low-density amorphous InGaZnO4 (5.24 g/cm³), Ga atom (bonded to 5 O; 3.88 Å from the defect) at an O vacancy holding one H (charge -1; as H on metal; the missing O was bonded to 1 In, 1 Ga and 1 Zn; nearest metals Zn at 1.6 Å, Ga at 2.1 Å, In at 2.7 Å, In at 3.6 Å and In at 3.7 Å)
functional: HSE06 on r2SCAN geometries
remark: such values missed their lab check; a learned potential made the glass; metals trap two of the electrons, and in HSE06 such forms are almost never as stable as charge +1; includes a lasting rearrangement of the glass
C_Q(⁷¹Ga): -9.3 MHz

amorphous Ga2O3, Ga atom (bonded to 4 O; 2.73 Å from the defect) at an O vacancy (charge +2; the missing O was bonded to 2 Ga; nearest metals Ga at 2.4 Å, Ga at 2.7 Å, Ga at 3.0 Å, Ga at 3.3 Å and Ga at 3.5 Å)
functional: LAK on r2SCAN geometries
remark: such values missed their lab check; a learned potential made the glass
C_Q(⁷¹Ga): -27.9 MHz

a-InGaZnO (In:Ga:Zn = 1:4:1), Ga atom (bonded to 4 O; 3.60 Å from the defect) at an O vacancy (charge 0; the missing O was bonded to 3 Ga; nearest metals Ga at 1.4 Å, Ga at 1.6 Å, Ga at 2.1 Å, Ga at 2.8 Å and Ga at 3.4 Å)
functional: HSE06 on r2SCAN geometries
remark: such values missed their lab check; a learned potential made the glass
C_Q(⁷¹Ga): -17.8 MHz

amorphous gallium-zinc oxide (5:1 Ga:Zn), Ga atom (bonded to 3 O and 1 H; to 4 O without the defect; 1.67 Å from the defect) at an O vacancy holding one H (charge +1; as H on metal; the missing O was bonded to 3 Ga; nearest metals Ga at 1.7 Å, Ga at 1.8 Å, Ga at 2.2 Å, Ga at 3.5 Å and Ga at 3.5 Å)
functional: HSE06 on r2SCAN geometries
remark: such values missed their lab check; a learned potential made the glass
C_Q(⁷¹Ga): 28.5 MHz

a-InGaZnO (In:Ga:Zn = 1:2:1), Ga atom (bonded to 4 O; to 5 O without the defect; 3.78 Å from the defect) at an O vacancy holding one H (charge -1; as H on metal; the missing O was bonded to 2 In and 1 Ga; nearest metals Ga at 1.6 Å, In at 1.9 Å, In at 2.3 Å, In at 3.2 Å and Zn at 3.3 Å)
functional: r2SCAN
remark: such values missed their lab check; a learned potential made the glass; metals trap two of the electrons, and in HSE06 such forms are almost never as stable as charge +1
C_Q(⁷¹Ga): 21.3 MHz
asymmetry parameter of the nuclear quadrupole interaction: 0.87

amorphous In-Ga-Zn oxide (In:Ga:Zn = 2:2:1), Ga atom (bonded to 4 O at 1.84 to 1.89 Å) (the higher in coupling of 2 such), defect-free, quenched sample 4
functional: LAK on r2SCAN geometries
remark: such values missed their lab check; a learned potential made the glass
C_Q(⁷¹Ga): 11.6 MHz

amorphous In-Ga-Zn oxide (In:Ga:Zn = 1:3:6), Ga atom (bonded to 4 O; 3.20 Å from the defect) at an O vacancy holding one H (charge +1; as H on metal; the missing O was bonded to 1 In, 2 Ga and 1 Zn; nearest metals Ga at 1.8 Å, Zn at 1.9 Å, In at 2.6 Å, Ga at 2.9 Å and Ga at 3.3 Å)
functional: HSE06 on r2SCAN geometries
remark: such values missed their lab check; a learned potential made the glass; includes a lasting rearrangement of the glass
C_Q(⁷¹Ga): -21.4 MHz

amorphous indium-gallium oxide (1:2 In:Ga), Ga atom (bonded to 4 O; 3.85 Å from the defect) at interstitial H (charge -1; as H on metal; nearest metals In at 1.8 Å, Ga at 1.9 Å, Ga at 3.2 Å, In at 3.3 Å and Ga at 3.7 Å)
functional: HSE06 on r2SCAN geometries
remark: such values missed their lab check; a learned potential made the glass; usually not the lowest form at this charge
C_Q(⁷¹Ga): -15.8 MHz